PBEsol gives Y2Sc3N5 (C2/m) (+0.8% [100] uniaxial strain) a total energy per atom referenced to zero strain of 0.811 meV per atom and a uniaxial stress (tension positive) of 2.762 GPa.